Calculated properties

1. ZrLa$_2$CaO$_6$ in R-3: r2SCAN meta-GGA maximum polar LO phonon wavenumber 639 cm⁻¹
2. InSe3 in P1: r2SCAN and r2SCAN+rVV10 maximum polar LO phonon wavenumber 251 cm⁻¹
3. ZrPdF$_6$ in R-3: r2SCAN and HSE06 maximum polar LO phonon wavenumber 639 cm⁻¹
4. CsFeS2 in Immm: r2SCAN+rVV10 and HSE06 maximum polar LO phonon wavenumber 401 cm⁻¹
5. Bi$_4$Ni$_4$Ti$_3$ in I-42m: r2SCAN meta-GGA maximum polar LO phonon wavenumber 272 cm⁻¹
6. SnMnAg$_2$S$_4$ in I-4: r2SCAN and HSE06 maximum polar LO phonon wavenumber 366 cm⁻¹
7. Nb$_2$CuO$_6$ in Pbcn: PBEsol+U maximum polar LO phonon wavenumber 901 cm⁻¹
8. HgZn3Te4 in Pmn21: r2SCAN and r2SCAN+rVV10 maximum polar LO phonon wavenumber 202 cm⁻¹
9. Bi$_2$YbO$_4$Cl in P4/mmm: r2SCAN and HSE06 maximum polar LO phonon wavenumber 560 cm⁻¹
10. Cd2OS in Cm: r2SCAN meta-GGA maximum polar LO phonon wavenumber 468 cm⁻¹
11. Ag3NbS4 in P-43m: r2SCAN and r2SCAN+rVV10 maximum polar LO phonon wavenumber 397 cm⁻¹
12. Rh$_2$SrO$_6$ in P-31m: PBEsol+U maximum polar LO phonon wavenumber 603 cm⁻¹
13. MoNa$_3$Cl$_6$ in P-31c: r2SCAN+U+rVV10 and HSE06 maximum polar LO phonon wavenumber 325 cm⁻¹
14. NbCu$_3$Te$_3$S in R3m: r2SCAN and r2SCAN+rVV10 maximum polar LO phonon wavenumber 413 cm⁻¹
15. beta-GaO$_2$H: r2SCAN meta-GGA maximum polar LO phonon wavenumber 2968 cm⁻¹
16. C$_{14}$H$_{10}$O$_6$U in C2/m: r2SCAN and r2SCAN+rVV10 maximum polar LO phonon wavenumber 3208 cm⁻¹
17. InBa$_4$SbO$_8$ in Cmmm: r2SCAN meta-GGA maximum polar LO phonon wavenumber 678 cm⁻¹
18. Y2CuAuO4 in P-6m2: r2SCAN meta-GGA maximum polar LO phonon wavenumber 729 cm⁻¹
19. Ba4PdP2 in I-42d: r2SCAN and r2SCAN+rVV10 maximum polar LO phonon wavenumber 252 cm⁻¹
20. Ti$_4$BaO$_9$ in Pmmn: r2SCAN meta-GGA maximum polar LO phonon wavenumber 948 cm⁻¹
21. Al$_2$InAg$_3$Se$_6$ in I-4: r2SCAN and r2SCAN+rVV10 maximum polar LO phonon wavenumber 381 cm⁻¹
22. Tb$_2$O$_2$Te in I4/mmm: r2SCAN meta-GGA maximum polar LO phonon wavenumber 556 cm⁻¹
23. TaCoSr$_4$O$_8$ in Cmmm: r2SCAN+U maximum polar LO phonon wavenumber 761 cm⁻¹
24. Mo$_4$La$_3$O$_{16}$F in P-1: r2SCAN meta-GGA maximum polar LO phonon wavenumber 991 cm⁻¹